At the r²SCAN molecular dynamics level, one impact of a neutral 5 eV Ar atom on graphite(0001) (incident at 45° from the normal, on a line that passes 1.90 Å from C at the top and 0.92 Å from C at the top, slab at 0 K) (remark: one trajectory, not a mean) shows a greatest depth of the Ar (below the host's highest atom, negative above it) of -2.02 Å and a closest approach of the projectile to any C atom of 2.34 Å.
According to r²SCAN molecular dynamics, one impact of a neutral 35 eV Ar atom on Cl-terminated Si(100)-(2×1) (one Cl per dimer atom) (incident along the normal, on a line that passes 1.91 Å from Si 1.2 Å below the top and 0.14 Å from Si 2.5 Å below the top, slab at 0 K) (remark: the slab is thin for this impact; one trajectory, not a mean) has a greatest depth of the Ar (below the host's highest atom, negative above it) of 4.12 Å.
At the r²SCAN molecular dynamics level, one impact of a neutral 25 eV Ar atom on uncovered (-111) face of HfO2 in the monoclinic phase (incident along the normal, on a line that passes 0.80 Å from O 1.2 Å below the top and 1.59 Å from Hf 1.2 Å below the top, slab at 0 K) (remark: one trajectory, not a mean) shows a greatest depth of the Ar (below the host's highest atom, negative above it) of 0.56 Å, a closest approach of the projectile to any Hf atom of 1.83 Å, a closest approach of the projectile to any O atom of 1.72 Å, a greatest recoil energy of any of the slab's O atoms of 7.31 eV and a greatest recoil energy of any of the slab's Hf atoms of 3.33 eV.